Simulation summary

With HSE06, we obtain for C10H12S3 (space group C2/m) a computed Eg (direct) of 2.74 eV and a computed Eg^SOC of 2.70 eV.
Calculations on Zn2Fe(PO4)2 (space group P-1) with r2SCAN+U yield a computed Eg (direct) of 3.12 eV.
With HSE06, we obtain for FrNiNbO2F4 (space group C2) a computed Eg (direct) of 4.61 eV and a computed Eg^SOC of 4.53 eV.
Calculations on Cs3RbHg2Sn2 (space group Pm) with HSE06 yield a computed Eg (direct) of 0.71 eV, a computed Eg^SOC of 0.69 eV and a computed minimum direct band gap with spin-orbit coupling of 0.69 eV.